When a gallium-for-phosphorus substitution (Ga$_\text{P}$) in InP (charge +3, spin 1/2, about Cs symmetry, nucleus: In with 3 P at 2.51 to 2.56 Å and 1 Ga at 2.78 Å, 2.78 Å from the atom with the most spin, mean of 2 alike) is calculated with DFT-HSE06 (remark: this charge is never the stable one; the isotropic part lacks core polarization), the smallest-magnitude principal component of the indium-115 hyperfine interaction is 189 MHz, the principal ¹¹⁵In hyperfine coupling constant of intermediate magnitude is 194 MHz and the ¹¹⁵In hyperfine A-tensor eigenvalue with the largest absolute value is 391 MHz.